First-principles data

At the PET-OMat-S (machine-learned potential) level, Zn4SnSiO8 (I-4) (ε_biax = -1.5% in the (110) plane, all other strains zero) shows a lowest zone-centre optic mode frequency (negative when imaginary) of 79.76 cm-1.